Task: estimate the LDA on r2SCAN+rVV10 geometries result for V_O at the 180° (100) DW in polar o-phase HfO<sub>2</sub> (Pca2_1) (with the tetragonal pattern reversed and the polar layers in register, charge +2, defect at (0.25, 0.75, 0.25) of the non-polar parent's cell, 3-fold O site, one defect per 51 Å² of wall) (remark: not checked against measurements; uncorrected for its images' field, which can attract the wall).
Answer: abs(ΔE) between the two domains 0.001 eV

Q: What does PBEsol on r2SCAN+rVV10 geometries give for Al in place of Hf paired with a vacancy of O at the 180° domain wall on (100) in polar orthorhombic (Pca21) Hf0.5Zr0.5O2 (with the tetragonal pattern reversed and the polar layers in register, cations ordered in planes that alternate along c, charge +1, defect at (0, 0, 0) and (0.25, -0.25, 0.25) of the non-polar parent's cell, 3-fold O site, one defect per 51 Å² of wall) (remark: not checked against measurements; the defect changes its form as the wall passes; uncorrected for its images' field, which can attract the wall)?
A: The abs(ΔE) between the two domains is 0.012 eV.

Q: What does r2SCAN on r2SCAN+rVV10 geometries give for Al in place of Hf at the 180° domain wall on (100) in polar orthorhombic (Pca21) HfO2 (with the tetragonal pattern kept and the polar layers in register, charge -1, defect at (0, 0, 0) of the non-polar parent's cell, one defect per 51 Å² of wall) (remark: not checked against measurements; uncorrected for its images' field, which can attract the wall)?
A: The abs(ΔE) between the two domains is 0.011 eV.

Task: estimate the r2SCAN on r2SCAN+rVV10 geometries result for V_O at the 180° (100) DW in polar o-phase Hf<sub>0.5</sub>Zr<sub>0.5</sub>O<sub>2</sub> (Pca2_1) (with the tetragonal pattern reversed and the polar layers in register, cations ordered in planes that alternate along c, charge +1, defect at (0.25, 0.75, 0.25) of the non-polar parent's cell, 3-fold O site, one defect per 51 Å² of wall) (remark: not checked against measurements; uncorrected for its images' field, which can attract the wall).
Answer: abs(ΔE) between the two domains 0.005 eV

Q: What does HSE06 on r2SCAN+rVV10 geometries give for Y substituting for Hf paired with an O vacancy at the 180° domain wall on (010) in polar orthorhombic (Pca2₁) Hf<sub>0.5</sub>Zr<sub>0.5</sub>O<sub>2</sub> (charge state +1, 3-fold O site, defect positions (0, 0, 0) and (0.25, -0.25, 0.25) in the cell of the nonpolar parent phase, alternating cation layers along c, tetragonal pattern and polar-layer registry preserved, 1 defect/53 Å² of wall) (remark: not checked against measurements; uncorrected for its images' field, which can attract the wall)?
A: The abs(ΔE) between the two domains is 0.076 eV.

Q: What does r2SCAN+rVV10 give for Y substituting for Hf paired with an O vacancy at the 180° domain wall on (100) in polar orthorhombic (Pca2₁) HfO<sub>2</sub> (with the tetragonal pattern reversed and the polar layers in register, charge +1, defect at (0, 0, 0) and (0.25, -0.25, -0.25) of the non-polar parent's cell, 3-fold O site, one defect per 51 Å² of wall) (remark: not checked against measurements; the defect changes its form as the wall passes; uncorrected for its images' field, which can attract the wall)?
A: The abs(ΔE) between the two domains is 0.150 eV.

Task: estimate the r2SCAN on r2SCAN+rVV10 geometries result for lanthanum substituted for hafnium at the head-to-tail 90° domain wall on the (011) plane of HfO<sub>2</sub> (space group Pca2_1) ((a,c,b) twin with b↔c, q = -1 defect at (0.5, 0.5, 0) in nonpolar parent cell coordinates, DW area 74 Å² per defect) (remark: not checked against measurements; the two domains differ here, though by symmetry they shouldn't; the periodic cell distorts the wall's potential step; uncorrected for its images' field, which can attract the wall).
Answer: abs(ΔE) between the two domains 0.071 eV

Q: What does r2SCAN on r2SCAN+rVV10 geometries give for Y substituting for Zr paired with an O vacancy at the 180° domain wall on (100) in polar orthorhombic (Pca2₁) ZrO<sub>2</sub> (tetragonal mode preserved across the wall, polar layers in registry, q = +1, defect pair at (0, 0, 0) and (0.25, -0.25, 0.25) in the nonpolar parent cell, 3-fold coordinated O site, one pair per 51 Å² of wall) (remark: not checked against measurements; the defect changes its form as the wall passes; uncorrected for its images' field, which can attract the wall)?
A: The abs(ΔE) between the two domains is 0.069 eV.